lanthanum copper oxytelluride (LaCuOTe) [P4/nmm, tetragonal], gap: HSE06, wavelength: 589, thickness: 500
functional: HSE06 (with r2SCAN's spin-orbit coupling added)
computed band gap in the presence of spin-orbit coupling: 2.00 eV
computed lowest direct gap minus fundamental gap (SOC included): 0.00 eV
expt.: band gap 2.4 eV (indirect)

Ga3Ge [Fm-3m, cubic]
functional: DFT (r2SCAN)
net magnetic moment μ: 0.00 μB/atom